{"compound": "dehydrated amorphous SiO2 with strained, exposed Si sites and 1.4 free OH/nm²", "system": "surface O atom (bonded to 2 Si, and to Al of the adsorbate; 0.6 Å below the adsorbate-free surface's top heavy atom) beside intact adsorbed AlMe2Cl, at a coverage of 0.69/nm²", "method": "r2SCAN+rVV10", "remark": "one small patch, and a learned potential made the glass; the surface is metastable, as it has a lower form; at best metastable, as a reacted form is lower", "shortest O–Si bond [angstrom]": 1.64, "maximum O–Si bond length [angstrom]": 2.05, "bond length between surface O and adsorbate Al [angstrom]": 1.82}